First-principles data

crystal  symmetry  theory  bulk modulus [GPa]
FeCo2Ni  P3m1  MEAM (force field)  199